First-principles data

| compound | system | functional | remark | molar enthalpy of reaction at 298 K [kJ mol⁻¹] |
|---|---|---|---|---|
| gas-phase reaction Hacac → CH3C(O)CHC(CH2)OH + H | Hacac: acetylacetone (enol) | CCSD(T)//PBE0-D3(BJ) | not checked against measurements | 383.2 |